Calculated properties

formula  system  functional  remark  result
Sn(NEtMe)4 adsorbed on α-cristobalite SiO2(101) with 4.9 single silanols per nm²  coverage 0.61 per nm², intact  r2SCAN+rVV10  this method missed its lab check  adsorption energy (negative if bound) -1.51 eV
CH3CH2I adsorbed on Ir(111) precovered with 1.9 hfac per nm²  1.61 nm² cell, hfac: hexafluoroacetylacetonate  RPBE//rev-vdW-DF2  the same calculation in rev-vdW-DF2 missed its lab check on clean surfaces  adsorption energy (negative if bound) 0.53 eV
Al(CH3)3 adsorbed on the Mo (321) facet  -  r2SCAN+rVV10//rev-vdW-DF2  the same calculation in rev-vdW-DF2 missed its lab check; some starts fell apart, so it may be short-lived  adsorption energy (negative if bound) -2.84 eV; formation energy (against Al(s), CH4(g) and H2(g)) -0.66 eV
hexafluoroacetylacetone (enol) adsorbed on bare Ni(111)  coverage 1.20 per nm², intact  vdW-DF2  the same calculation in r2SCAN+rVV10 missed its lab check  adsorption energy (negative if bound) -0.36 eV
atomic F on Ru(0001)  -  optB88-vdW//rev-vdW-DF2  the same calculation in rev-vdW-DF2 missed its lab check  adsorption energy (negative if bound) -4.25 eV; formation energy (against HF(g) and H2(g)) -0.46 eV
CoCp(CO)2 adsorbed on bare monoclinic HfO2(-111)  coverage 0.76 per nm², intact  HSE06-D3//r2SCAN+rVV10  not checked against measurements  adsorption energy (negative if bound) -1.57 eV
NF3 adsorbed on the clean Si-Co-Si-terminated CoSi2(111) surface  coverage 0.91 per nm², intact  rev-vdW-DF2  not checked against measurements; at best metastable, as a reacted form is lower in r2SCAN+rVV10  adsorption energy (negative if bound) -0.14 eV
dicobalt hexacarbonyl tert-butylacetylene adsorbed on fluorinated monoclinic ZrO2(-111), with 18.0 F per nm²  coverage 0.75 per nm², intact  ωB97M-V//r2SCAN+rVV10  not checked against measurements; the surface is metastable, as it has a lower form  adsorption energy (negative if bound) -0.96 eV
RuCp2 adsorbed on Si(111), with one CH3 on each top Si atom  coverage 0.87 per nm², intact  RPBE-D3//r2SCAN+rVV10  not checked against measurements  adsorption energy (negative if bound) -0.38 eV
clean RuAl(110) with adsorbed CH3F  coverage 1.00 per nm², intact  vdW-DF2  the same calculation in r2SCAN+rVV10 missed its lab check  adsorption energy (negative if bound) -0.25 eV
SnEt4 adsorbed on hydroxylated α-Al2O3(0001), with 15.3 bridging OH per nm²  coverage 0.73 per nm², intact  r2SCAN+rVV10 in VASP  not checked against measurements  adsorption energy (negative if bound) -0.80 eV
PH3 adsorbed on IrAl(110) exposing both Al and Ir atoms  -  RPBE//rev-vdW-DF2  the same calculation in rev-vdW-DF2 missed its lab check  adsorption energy (negative if bound) -1.30 eV